Simulation summary

non-crystalline SiO₂ with 4.1 surface OH groups per square nanometer, reaction MeSH → SMe* + H* (by S-H scission, opening one of the surface's Si-O bonds; MeSH = methanethiol), 1.45 nm² of surface per supercell by optB88-vdW//r²SCAN+rVV10 (remark: r2SCAN+rVV10 missed its lab check on barriers; a lower path may exist; one patch of a glass that a learned potential made; the slab has a lower form) -> E_TS − E_IS, with the adsorbed state as initial state (IS) 1.78 eV, saddle-point energy relative to the isolated reactants 0.99 eV
silicon (100) surface in the 2×1 reconstruction with one hydrogen atom at each end of every dimer, etch step (*O)2(*SiH)SiH + HCl(g) → (*O)(*SiH)SiHCl + *OH (HCl breaking the Si-O back bond; O inserted in two of its back bonds), simulation box with 1.18 nm² in-plane area by RPBE//r²SCAN+rVV10 (remark: r2SCAN+rVV10 missed its lab check on barriers) -> E(TS) − E(adsorbed reactants) 0.74 eV, ΔE_TS vs. isolated reactants 0.81 eV, back-reaction barrier 0.62 eV, effective activation energy E_a,eff (greatest rise from any state to any later state) 0.81 eV